Task: estimate the HSE06 result for a Co6Cu(001) slab (space group C2/m, #12) (slab thickness = 7.3 Å).
Answer: net magnetic moment 1.71 μB per atom

Task: estimate the r2SCAN result for a (100) thin film of SrCo2Ga2 (roughly 10 Å in thickness, outermost Ga sites occupied by Cd) (remark: doubtful).
Answer: net magnetic moment 0.31 μB per atom

Q: What does PBEsol give for a Rb2PuCl6(10-10) slab (space group P-3m1, #164) (slab thickness = 12.5 Å)?
A: The net magnetic moment is 0.44 μB per atom.

Task: estimate the PBEsol result for a SrMnGe(100) slab (space group P4/nmm, #129) (slab thickness = 4.0 Å).
Answer: net magnetic moment 0.88 μB per atom

Q: What does r2SCAN give for VSn2 (space group P6_422, #181)?
A: The net magnetic moment is 0.33 μB per atom.

Task: estimate the SOGGA result for the (100) surface of ErCu2Si2 (space group I4/mmm) (3.9 Å film).
Answer: net magnetic moment 0.53 μB per atom

Q: What does r2SCAN give for V2Sn3Se10 (space group C2/m, #12)?
A: The net magnetic moment is 0.13 μB per atom.

Task: estimate the PBEsol result for the (100) surface of Pd5Ni2 (space group I4/mmm) (4.0 Å film).
Answer: net magnetic moment 0.48 μB per atom

Task: estimate the SCAN+rVV10 result for a FeCoPt(11-20) slab (space group P-6m2, #187) (slab thickness = 10.2 Å).
Answer: net magnetic moment 1.79 μB per atom

Q: What does PBEsol give for Co5NiAl6 (space group Immm, #71)?
A: The net magnetic moment is 0.06 μB per atom.

Task: estimate the r2SCAN result for a CrMoAs2(110) slab (space group Pmc2_1, #26) (slab thickness = 11.6 Å) (remark: doubtful).
Answer: net magnetic moment 0.49 μB per atom

Task: estimate the PBEsol result for the (0001) surface of CoNi3Cu2 (space group P-3m1) (12.2 Å film).
Answer: net magnetic moment 0.53 μB per atom

Task: estimate the r2SCAN result for a VFe4Pt5(110) slab (space group P4/mmm, #123) (slab thickness = 7.6 Å) (remark: doubtful).
Answer: net magnetic moment 1.63 μB per atom

Task: estimate the LDA result for a (100) thin film of FeNi4 (~7 Å slab cut parallel to {211} of the cubic parent structure, with Pt occupying the outermost Ni sites).
Answer: net magnetic moment 0.97 μB per atom

Task: estimate the LDA+U result for the (010) surface of Cr2O3 (space group Immm) (7.7 Å film) (remark: not the ground state).
Answer: net magnetic moment 1.20 μB per atom

Task: estimate the r2SCAN result for Mg2Hg4MnZnTe8 (space group I-42m, #121).
Answer: net magnetic moment 0.31 μB per atom

Task: estimate the PBEsol result for a (001) thin film of HfVO4 (~10 Å thick ({110} of the parent tetragonal lattice), outermost O replaced by S) (remark: doubtful: the k-mesh, or the interpolation on it, may be too coarse).
Answer: net magnetic moment 0.22 μB per atom

Task: estimate the HSE06 result for a SmScSi(001) slab (space group I4/mmm, #139) (slab thickness = 7.8 Å).
Answer: net magnetic moment 2.01 μB per atom

Q: What does r²SCAN+D3(BJ) give for plutonium(III) bromide (PuBr3) (space group Cmcm, #63)?
A: The net magnetic moment is 1.25 μB per atom.

Q: What does PBEsol give for a Ni3Cu(010) slab (space group C2/m, #12) (slab thickness = 3.7 Å)?
A: The net magnetic moment is 0.51 μB per atom.

Q: What does PBEsol give for a CrFe2Rh(100) slab (space group I4/mmm, #139) (slab thickness = 7.2 Å) (remark: doubtful)?
A: The net magnetic moment is 0.62 μB per atom.

Q: What does r2SCAN give for a Fe3Si4(001) slab (space group C2/m, #12) (slab thickness = 13.3 Å)?
A: The net magnetic moment is 0.68 μB per atom.

Q: What does HSE06 give for the (111) surface of VPd3 (space group Pm-3m) (6.6 Å film)?
A: The net magnetic moment is 0.57 μB per atom.

Task: estimate the TASK result for a (110) thin film of InMnI3 (≈8-Å-thick layer, indices in the ordered crystal's lattice basis) (remark: not the ground state).
Answer: net magnetic moment 1.00 μB per atom

Task: estimate the PBEsol result for CeCoGe (space group P4/nmm).
Answer: net magnetic moment 0.40 μB per atom

Q: What does HSE06 give for a Ta2VO6(100) slab (space group P4_2/mnm, #136) (slab thickness = 7.1 Å) (remark: not the ground state)?
A: The net magnetic moment is 0.26 μB per atom.

Q: What does r2SCAN give for Fe2Ni (space group Pnma)?
A: The net magnetic moment is 2.08 μB per atom.

Q: What does r²SCAN+rVV10 give for a freestanding sheet of vanadyl dibromide (VOBr2) (space group Immm, #71) (3-layer)?
A: The net magnetic moment is 0.25 μB per atom.

Q: What does PBEsol give for Y3MnAl3Si2 (space group P-62m, #189)?
A: The net magnetic moment is 0.21 μB per atom.

Q: What does PBEsol give for Sc2FeZnB (space group C2/m)?
A: The net magnetic moment is 0.05 μB per atom.

Q: What does r2SCAN give for a (001) thin film of NiCu3 (thickness ≈ 13 Å, indexed as {10-10} in the underlying hexagonal cell, Fe substituted for the outermost Cu)?
A: The net magnetic moment is 0.60 μB per atom.

Q: What does rVV10 give for a Hf2ZrCo3(110) slab (space group P4/mmm, #123) (slab thickness = 8.8 Å) (remark: doubtful)?
A: The net magnetic moment is 0.07 μB per atom.